We ran HSE on CoTeBr in Pmmn, no. 59 and found that its DOS within ~0.4 eV of E_F is 0.263 states/eV per atom, its near-E_F spin polarization is -12.66 % and its maximum local spin moment is 0.951 Bohr magnetons.
When a neutral Cu interstitial in LaCu2Zn2 in I4/mmm (25-atom cell) is calculated with r²SCAN, the DOS within ~0.4 eV of E_F is 0.559 states/eV per atom.
We ran rVV10 on SnSbAs2 in R3m, no. 160 and found that its DOS within ~0.4 eV of E_F is 0.473 states/eV per atom.
When the neutral point defect Si_i in Mg2IrSi2 in P4/mbm, no. 127 (40-atom simulation cell) is calculated with GGA-PBEsol, the DOS within ~0.4 eV of E_F is 0.193 states/eV per atom.
We ran HSE on Hf5Te8 in C2/m and found that its DOS within ~0.4 eV of E_F is 0.369 states/eV per atom.
When a neutral La vacancy in SrLaPt2P2 in P63/mmc (36-atom cell) is calculated with MS0, the DOS within ~0.4 eV of E_F is 0.377 states/eV per atom.
We ran HSEsol on the point defect C_N in SrCa2ZnN in Pmmm, no. 47 (1 out of 6) and found that its DOS within ~0.4 eV of E_F is 0.555 states/eV per atom.
We ran r²SCAN on the neutral point defect Ti_Zn (next to 4 Ni and 8 Zn) in Ti2NiZn5 in I4/mmm, no. 139 (32-atom simulation cell) and found that its DOS within ~0.4 eV of E_F is 0.624 states/eV per atom.
We ran GGA-PBEsol on the neutral point defect Co_i in Zr3CoPtNiAl3 in P3, no. 143 (27-atom simulation cell) (remark: doubtful: the average over energy may be far from the value at the Fermi level itself, and can even change the other way) and found that its DOS within ~0.4 eV of E_F is 0.566 states/eV per atom.
When TiCo2Ni3Al4 in P4mm is calculated with HSE, the DOS within ~0.4 eV of E_F is 0.390 states/eV per atom.
We ran r2SCAN+D3(BJ) on Zr3Ta2Ti3Si8 in Pm and found that its DOS within ~0.4 eV of E_F is 0.441 states/eV per atom.
We ran GGA-PBEsol on the point defect Hf_Ta (12-fold site) in Ta7Cu6 in R-3m, no. 166 (1 out of 28) and found that its DOS within ~0.4 eV of E_F is 0.770 states/eV per atom.
We ran r2SCAN+SOC on LaGaBi2 in P6/mmm, no. 191 and found that its DOS within ~0.4 eV of E_F is 0.306 states/eV per atom.
When the neutral point defect V_W (next to 4 Se and 2 Te) in ordered TaWSe3.5Te0.5 in Pm, no. 6 (24-atom simulation cell) is calculated with OFR2, the DOS within ~0.4 eV of E_F is 0.390 states/eV per atom.
When Y2ZnSi in C2/m, no. 12 is calculated with GGA-PBEsol, the DOS within ~0.4 eV of E_F is 0.507 states/eV per atom.
When a neutral Bi interstitial in Cu6BiO8 in Fm-3m (30-atom cell) is calculated with GGA-PBEsol, the DOS within ~0.4 eV of E_F is 0.673 states/eV per atom.
When the point defect Lu_Y in Y2ScGa9 in P4/mmm, no. 123 (1 out of 4) is calculated with PBEsol+SOC, the DOS within ~0.4 eV of E_F is 0.369 states/eV per atom.
When BaPtP2 in P2/m, no. 10 is calculated with GGA-PBEsol, the DOS within ~0.4 eV of E_F is 0.132 states/eV per atom.
When the neutral point defect H_i in Co5Se8 in I-4m2, no. 119 (26-atom simulation cell) is calculated with LDA, the DOS within ~0.4 eV of E_F is 0.628 states/eV per atom.
We ran GGA-PBEsol on the neutral point defect V_C (site 2 of 4) in NbTi5C6 in P2/m, no. 10 (24-atom simulation cell) and found that its DOS within ~0.4 eV of E_F is 0.267 states/eV per atom.
We ran r2SCAN+D3(BJ)-ATM on Y substituting for Ru in RuO2 in Pa-3 (1 in 8) and found that its DOS within ~0.4 eV of E_F is 0.564 states/eV per atom.
When the (110) surface of Y3AlN in Cmcm (10.2 Å film) is calculated with r2SCAN+SOC, the DOS within ~0.4 eV of E_F is 0.695 states/eV per atom.
We ran r²SCAN on the neutral point defect V_Mo (site 2 of 4) in TaMo15 in Pm-3m, no. 221 (32-atom simulation cell) and found that its DOS within ~0.4 eV of E_F is 0.576 states/eV per atom.
We ran HSE on a vanadium atom occupying a niobium lattice site in Zr3Nb2MoN6 in P-6m2, no. 187 (1 out of 8) and found that its DOS within ~0.4 eV of E_F is 0.339 states/eV per atom.
We ran r²SCAN on Y2MnCuC in P4/mmm (remark: not the ground state) and found that its DOS within ~0.4 eV of E_F is 0.541 states/eV per atom, its near-E_F spin polarization is -9.13 % and its maximum local spin moment is 3.073 Bohr magnetons.
When Zn2SiGeAs4 in Ama2 is calculated with MGGAC, the DOS within ~0.4 eV of E_F is 0.051 states/eV per atom.
We ran HSE12s on the point defect Pb_In in AuAg2In in P4/mmm, no. 123 (1 out of 8) and found that its DOS within ~0.4 eV of E_F is 0.279 states/eV per atom.
When the point defect Ni_Pt (site 5 of 5) in WPt12Cu3 in P4/mmm, no. 123 (Ni doping level: 4.17%) is calculated with AM05, the DOS within ~0.4 eV of E_F is 0.889 states/eV per atom, the near-E_F spin polarization is -2.93 %, the total magnetization of the cell is 0.786 Bohr magnetons and the maximum local spin moment is 0.443 Bohr magnetons.
When the point defect I_Se in Pd5HgSe in P4/mmm, no. 123 (1 out of 4) is calculated with r2SCAN+SOC, the DOS within ~0.4 eV of E_F is 0.381 states/eV per atom.
When the neutral point defect Ge_Ir (10-fold site) in TiIrGe in P-62c, no. 190 (36-atom simulation cell) is calculated with r²SCAN, the DOS within ~0.4 eV of E_F is 0.434 states/eV per atom.
We ran r2SCAN+SOC on the neutral point defect Ru_Cu (site 8 of 8) in RuNiCu8Al2 in P3m1, no. 156 (36-atom simulation cell) and found that its DOS within ~0.4 eV of E_F is 0.531 states/eV per atom.
We ran MGGAC on Ba5V5O14 in P-3m1, no. 164 and found that its DOS within ~0.4 eV of E_F is 0.257 states/eV per atom, its near-E_F spin polarization is 98.92 % and its maximum local spin moment is 2.058 Bohr magnetons.